Simulation summary

At the HSE level, a 2D slab of Mo₂SeTe₃ [P2/m, monoclinic] (4-layer stack) shows a VBM depth below vacuum of 5.21 eV.
According to DFT-LDA, the (100) surface of In6PSb5 [C2] (6.8 Å film) has a VBM depth below vacuum of 4.85 eV.
As measured, Te (P3121) has an ionisation energy of 4.9 eV (photoemission threshold). At the GGA-PBEsol level, the (010) surface of tellurium [P2₁2₁2₁, orthorhombic] (slab thickness = 17.0 Å) shows a VBM depth below vacuum of 4.61 eV.
At the DFT-LDA level, the (100) surface of Cs₂AgAuCl₆ [I4/mmm, tetragonal] (slab thickness = 7.2 Å) shows a VBM depth below vacuum of 6.59 eV.
At the MS-PBEl level, a 2D slab of ZrPtSSe₃ [Cm, monoclinic] (2-layer stack) (remark: doubtful) shows a VBM depth below vacuum of 5.15 eV.
According to rVV10, a 2D slab of neptunium triiodide [Cmcm, orthorhombic] (3-layer stack) has a VBM depth below vacuum of 5.06 eV.
According to HSE12s, the (100) surface of In3Al2N2P3 [Imm2] (3.8 Å film) has a VBM depth below vacuum of 5.54 eV.
At the vdW-DF2 level, the (11-20) surface of BaCa₂Br₆ [P-31m, trigonal] (slab thickness = 11.0 Å) shows a VBM depth below vacuum of 7.22 eV.
At the HSE level, the (001) surface of magnesium orthogermanate [Fddd, orthorhombic] (slab thickness = 13.5 Å) shows a VBM depth below vacuum of 7.81 eV.
At the vdW-DF-cx level, a sheet of WMo2S5Te [Cm] (3 layers) (remark: doubtful) shows a VBM depth below vacuum of 3.76 eV.
At the GGA-PBEsol level, the (100) surface of thallium gallium diselenide [I4/mcm, tetragonal] (slab thickness = 8.0 Å) shows a VBM depth below vacuum of 5.76 eV.
At the HSE level, the (0001) surface of MgCrO₃ [R-3, rhombohedral] (slab thickness = 9.1 Å) shows a VBM depth below vacuum of 8.26 eV.